DFT results

tetragonal Ag5YLa2 (space group I4/mmm) | r2SCAN | worst-axis ρ_0λ 21.9 ×10⁻¹⁶ Ω m²
orthorhombic RhFe5 (space group Cmmm) | r2SCAN | worst-axis ρ_0λ 15.8 ×10⁻¹⁶ Ω m² | current spin polarisation P 52 %
tetragonal Al4RhCaSi2 (space group P4/mmm) | r2SCAN | worst-axis ρ_0λ 52.2 ×10⁻¹⁶ Ω m²
tetragonal AlLa2SrN (space group P4/mmm) | r2SCAN+rVV10 | worst-axis ρ_0λ 34.2 ×10⁻¹⁶ Ω m²
Fe2VS4 (space group P-1) | r2SCAN | worst-axis ρ_0λ 62.3 ×10⁻¹⁶ Ω m²
Ba2Au4GaSi3 (space group P-4m2) | r2SCAN | worst-axis ρ_0λ 22.7 ×10⁻¹⁶ Ω m²
orthorhombic Fe10Cr2Y (space group Immm) | r2SCAN | worst-axis ρ_0λ 28.1 ×10⁻¹⁶ Ω m² | current spin polarisation P 42 %
monoclinic CrAgTe4 (space group P2/m) | r2SCAN+rVV10 | worst-axis ρ_0λ 182 ×10⁻¹⁶ Ω m²
orthorhombic Sn3Au2Ba2 (space group Cmcm) | r2SCAN | worst-axis ρ_0λ 47.4 ×10⁻¹⁶ Ω m²
orthorhombic CuNb5 (space group Cmmm) | r2SCAN | worst-axis ρ_0λ 9.61 ×10⁻¹⁶ Ω m²
tetragonal Al2Ag2Y (space group I4/mmm) | r2SCAN | worst-axis ρ_0λ 13.2 ×10⁻¹⁶ Ω m²
Sc3NbPt12 (space group P4/mmm) | r2SCAN | worst-axis ρ_0λ 23.3 ×10⁻¹⁶ Ω m²